First-principles data

Crystal  Space group  System  Functional  Remark  Result
SnPt4Se10  P-3m1  neutral Se-on-Pt antisite (site 2 of 2), 45-atom cell  HSE06+D3(BJ)  -  density of states within about 0.4 eV of the Fermi level 0.081 states/eV per atom
Nb₄IrPd₃Si₄  Pm  Al-for-Si substitution (Al_{Si}) (site 4 of 4), 1 in 8  optB88-vdW  -  density of states within about 0.4 eV of the Fermi level 0.524 states/eV per atom
Sr₂TiPd₃As₄  P4̄m2  neutral Sr-on-Ti antisite (Sr_{Ti}), 40-atom cell  vdW-DF3-opt2  -  density of states within about 0.4 eV of the Fermi level 0.367 states/eV per atom
SnTe₂  Pa3̄  Se-for-Te substitution (Se_{Te}), 1 in 16  DFT (r2SCAN)  doubtful: the average over energy may be far from the value at the Fermi level itself, and can even change the other way  density of states within about 0.4 eV of the Fermi level 0.291 states/eV per atom
Mo₂Cr₃C₂  C2/m  -  DFT (r2SCAN)  -  density of states within about 0.4 eV of the Fermi level 0.667 states/eV per atom; shear modulus (Hill average) 153.4 GPa; Young's modulus (Hill average) 396.7 GPa; Poisson's ratio (Hill average) 0.293; longitudinal speed of sound in a polycrystal 7.873 km/s; transverse speed of sound in a polycrystal 4.260 km/s
Ti₄MnSe₈  R3̄m  Pb-for-Ti substitution (Pb_{Ti}) (site 2 of 2), 1 in 16  mBEEF  -  density of states within about 0.4 eV of the Fermi level 0.316 states/eV per atom; largest spin moment on one atom 4.414 μB
D022 TaPd₃  I4/mmm  Nb-for-Ta substitution (Nb_{Ta}), 1 in 9  vdW-DF3-opt2  -  density of states within about 0.4 eV of the Fermi level 0.417 states/eV per atom
Ag₆NiRh₂Au₃  Cmmm  -  PBEsol+SOC  -  density of states within about 0.4 eV of the Fermi level 0.889 states/eV per atom; largest spin moment on one atom 0.460 μB; largest orbital moment on one atom, in size 0.098 μB
ZrTiFe₂  P4/mmm  neutral Zr-site vacancy (V_{Zr}), 32-atom cell  DFT (r2SCAN)  doubtful: the average over energy may be far from the value at the Fermi level itself, and can even change the other way  density of states within about 0.4 eV of the Fermi level 0.485 states/eV per atom
Ti7C2N5  R-3m  -  DFT (r2SCAN)  -  density of states within about 0.4 eV of the Fermi level 0.357 states/eV per atom
Ti2RhPtCu2Al2  P-4m2  -  hybrid DFT (HSE06)  -  density of states within about 0.4 eV of the Fermi level 0.439 states/eV per atom
φ-AgIn2  I4/mcm  Ta substituting for In, 1 in 16  hybrid DFT (HSE06)  -  density of states within about 0.4 eV of the Fermi level 0.393 states/eV per atom
Ti₄Nb₃  P2₁/m  neutral Nb-site vacancy (V_{Nb}) (site 1 of 3), 28-atom cell  hybrid DFT (HSE06)  -  density of states within about 0.4 eV of the Fermi level 1.006 states/eV per atom
HfZrIrCo  F4̄3m  -  hybrid DFT (HSE06)  not the ground state  density of states within about 0.4 eV of the Fermi level 0.346 states/eV per atom; spin polarisation near the Fermi level 50.70 %; largest spin moment on one atom 1.897 μB
Y₅Te  P4/mmm  Br-for-Te substitution (Br_{Te}), 1 in 4  DFT (r2SCAN)  -  density of states within about 0.4 eV of the Fermi level 1.282 states/eV per atom
LuPd₂Si₂  I4/mmm  -  rev-vdW-DF2  -  density of states within about 0.4 eV of the Fermi level 0.486 states/eV per atom